Simulation summary

crystal & space group & theory & calculated band gap E$_g$ [eV] \\
\hline
Zr$_2$Nb$_3$N$_5$ & No. 166 & HSE06 & 0.00 \\